Calculated properties

Formula; Case; Theory; Result
the third transition state in the aqueous cleavage of the Si-N bond of Si(NH2)F2-NHSiH3 (a cluster model of silicon nitride) by OH⁻ with N(CH3)4⁺; "3 further explicit waters, etchant at 1 mol/L, its parts already together, associative path; at this point: Si-N breaks and H transfer"; ωB97M-V/SMD//B3LYP-D4; "Wiberg bond order (WBO) of the silicon–nitrogen bond to the leaving group 0.23; intrinsic atomic orbital partial charge on the central silicon atom 1.91 e; IAO charge on the leaving N -0.97 e"
aqueous-phase intermediate of Si-N bond breaking in cluster Si(OH)3-NHSiH3 (Si3N4 model) by HF; "2 further explicit waters, etchant at 1 mol/L, associative path; at this point: adduct"; ωB97M-V/SMD//B3LYP-D4; "Wiberg bond order (WBO) of the silicon–nitrogen bond to the leaving group 0.42; intrinsic atomic orbital partial charge on the central silicon atom 1.90 e; IAO charge on the leaving N -0.95 e; Si-F WBO (newly formed bond) 0.52"